| Crystal | Space group | Case | Theory | Remark | Result |
|---|---|---|---|---|---|
| Hf₂ZrSnSe₈ | No. 10 | - | rev-vdW-DF2 | - | computed occupied-unoccupied gap 0.000 eV |
| Rb₂LiFeF₆ | No. 225 | point defect Sn_Fe, 1 out of 4 | DD-PBE0 | - | computed occupied-unoccupied gap 0.000 eV; total spin moment m_s of the cell 14 Bohr magnetons; maximum local spin moment 4.234 Bohr magnetons |
| Ba₂V₃O₉ | No. 4 | - | r2SCANh | - | computed occupied-unoccupied gap 2.136 eV; maximum local spin moment 0.787 Bohr magnetons |
| PbSnSSe | No. 10 | point defect Se_Sn× (next to 4 S and 2 Se), cell size N_atoms = 32 | DFT (r2SCAN) | - | computed occupied-unoccupied gap 0.000 eV |
| tetragonal PdO | - | point defect Liᵢ×, cell size N_atoms = 32 | WC | - | computed occupied-unoccupied gap 0.000 eV |
| MgNbOsGa | No. 216 | point defect Nb_Mg×, cell size N_atoms = 32 | DFT (PBEsol) | doubtful: the moment doesn't fit the electron count, so bands are partly filled on this k-mesh | computed occupied-unoccupied gap 0.000 eV |
| zinc-blende HgSe | - | point defect W_Hg, 1 out of 16 | TM | doubtful: the moment doesn't fit the electron count, so bands are partly filled on this k-mesh | computed occupied-unoccupied gap 0.000 eV |
| Lu₂TiSiO₇ | No. 8 | point defect N_O (site 3 of 5), 1 out of 21 | HLE17 | - | computed occupied-unoccupied gap 1.653 eV |
| Cd₂HgZnTe₄ | No. 38 | point defect Sb_Te (next to 2 Cd and 2 Hg), 1 out of 16 | BLYP | - | computed occupied-unoccupied gap 0.000 eV |
| SnGeSi₁₀ | No. 156 | - | GFN1-xTB (tight binding) | - | computed occupied-unoccupied gap 0.108 eV |
| CrAs₂ | No. 34 | point defect V_As×, cell size N_atoms = 36 | DFT (r2SCAN) | doubtful: the moment doesn't fit the electron count, so bands are partly filled on this k-mesh | computed occupied-unoccupied gap 0.000 eV |
| BaNiO₃ | No. 186 | point defect Cr_Ni, 1 out of 6 | hybrid DFT (HSE06) | - | computed occupied-unoccupied gap 2.708 eV; total spin moment m_s of the cell 2 Bohr magnetons; maximum local spin moment 1.712 Bohr magnetons |
| SbVO4 | I41md | - | sX-LDA | - | computed occupied-unoccupied gap 2.356 eV; maximum local spin moment 1.946 Bohr magnetons |
| Al₄CO₄ | No. 36 | point defect P_O (site 2 of 3), 1 out of 16 | hybrid DFT (HSE06) | - | computed occupied-unoccupied gap 0.000 eV |
| H₂MnP₂O₇ | No. 15 | point defect Cr_Mn, 1 out of 4 | TASK | - | computed occupied-unoccupied gap 1.700 eV |
| NbTe₄ | No. 15 | point defect Pd_Nb, 1 out of 6 | hybrid DFT (HSE06) | - | computed occupied-unoccupied gap 0.000 eV |
| GaAl₆N₇ | No. 44 | point defect Si_Al (site 3 of 3), doped with 8.33% silicon | DD-RSH-CAM | - | computed occupied-unoccupied gap 0.000 eV |
| atokite (Pd₃Sn) | - | - | r2SCAN+D3(BJ)-ATM | - | computed occupied-unoccupied gap 0.000 eV |
| InAl₂BAs₄ | No. 160 | - | DFT (PBEsol) | - | computed occupied-unoccupied gap 0.000 eV |
| Pb₃O₄ | No. 55 | point defect Nb_Pb (site 1 of 2), 1 out of 12 | DFT (PBEsol) | - | computed occupied-unoccupied gap 0.000 eV |
| Ga₆NP₃As₂ | No. 1 | - | hybrid DFT (HSE06) | - | computed occupied-unoccupied gap 0.071 eV |
| In₂Ga₃Al₃Sb₈ | No. 1 | - | DFT (PBEsol) | - | computed occupied-unoccupied gap 0.111 eV |
| YVN₂ | No. 194 | point defect Y_V×, cell size N_atoms = 32 | hybrid DFT (HSE06) | - | computed occupied-unoccupied gap 0.000 eV |
| Ge₆SSe₂Te₃ | No. 1 | point defect V_Te× (site 1 of 3), cell size N_atoms = 24 | DFT (PBEsol) | - | computed occupied-unoccupied gap 0.045 eV |